| Compound | Symmetry | System | Theory | Remark | Result |
|---|---|---|---|---|---|
| an isolated pair of neutral He and Cu atoms | - | lowest electronic state found, relative to the separate atoms | scalar-relativistic PBE0 | not checked against measurements | E_int at R = 0.25 Å 773.9 eV; E_int at R = 0.3 Å 497.6 eV; E_int at R = 0.35 Å 333.1 eV; E_int at R = 0.4 Å 231.4 eV; E_int at R = 0.45 Å 166.1 eV; E_int at R = 0.5 Å 122.5 eV |
| F segregant at the N-terminated Ir(111)/TiN(111) coincidence interface | - | Γ = 1/1.02 atoms/nm², 16:13 interface supercell, twisted by 13.9°, TiN lattice strained 0.8% and 0.8% | RPBE | not checked against measurements; an idealized interface, with no sites tried inside the TiN | impurity segregation energy from substitutional solution in bulk iridium, energetically most favourable site (negative if bound) -3.41 eV |
| Ru5Si3 | Pbam | r2SCAN-optimized geometry with lattice parameters c < a < b | r²SCAN | - | ballistic conductance per unit area across the (111) plane 0.551 ×10¹⁵ S/m² |
| single Ru adatom on Bi-substituted W(110) (Bi in 1/4 of the top layer) | - | - | r²SCAN+rVV10 | this method missed its lab check on metal adatoms; the added element's arrangement is assumed; one such structure, met by chance | adsorption energy vs. the gas-phase atom in the incorporated or restructured geometry -8.452 eV |
| the gas-phase dissociation SiCl2I → SiCl2 + I | - | - | B2GP-PLYP-D3(BJ)//ωB97X-D3(BJ) | not checked against measurements | D_0 1.45 eV |
| gas-phase dissociative electron attachment e⁻ + Ta(NEt)F3 → Ta(NEt)F2 + F⁻ | - | - | r²SCAN-D4//ωB97X-D3(BJ) | not checked against measurements | thermodynamic threshold (T = 0 K) 3.23 eV |
| am-InGaZnO4 | - | O atom (bonded to 3 Ga; 2.50 Å from the defect) at an O vacancy (charge +2; the missing O was bonded to 1 Ga and 2 Zn; nearest metals Zn at 2.2 Å, Ga at 2.5 Å, Zn at 2.8 Å, Ga at 3.1 Å and Ga at 3.5 Å) | HSE06 on r²SCAN geometries | such values missed their lab check; a learned potential made the glass | ¹⁷O quadrupole coupling C_Q (eQV_zz/h) 4.45 MHz |
| BH3 adsorbed on bare Si(100), with buckled dimers (p(2×2)) | - | coverage 0.85 per nm², intact | r²SCAN+rVV10 | partly dissociated, with a bond stretched by over 18% | minimum B-Si distance between adsorbate B and surface Si 2.03 Å; minimum H-Si distance between adsorbate H and surface Si 1.61 Å; largest adsorption-induced change in B-H bond length 0.233 Å |